Simulation summary

In experiments on bulk MgAg (Pm-3m), the band gap is 0 eV (metallic, no gap). With DFT-PBE, we obtain for the (10-10) surface of MgAg (space group R-3m) (5.2 Å film) a calculated VBM–CBM gap of 0.00 eV.